## monoclinic Y₃La₃P₂As₄ (space group C2)
r²SCAN-L results
remark: doubtful: it includes the strain energy of another functional's geometry
energy of mixing from La3PAs2 and Y3PAs2 in the Immm structure: 24.45 meV/atom